Crystal & Case & Theory & Remark & Vertical level above valence band of bixbyite In2O3 (charge -1 to 0) [eV] & Relaxation energy after the vertical transition (charge -1 to 0) [eV] & Mass-weighted displacement ΔQ between the charge states (0/-1) [amu^½ Å] \\
\hline
O_i near the a-Al$_2$O$_3$/bixbyite In$_2$O$_3$(001) interface & 7.5 Å into the bixbyite In2O3 from interface 1, bonded to 1 In + 2 O at charge +2, bonded to 4 In at charge -2 & hybrid DFT (HSE06) & one site in one model; one charge is only metastable; the defect moves or rebonds away from this site; its depth differs with its charge; this method missed its lab check; includes rebonding & 0.54 & 2.34 & 17.2 \\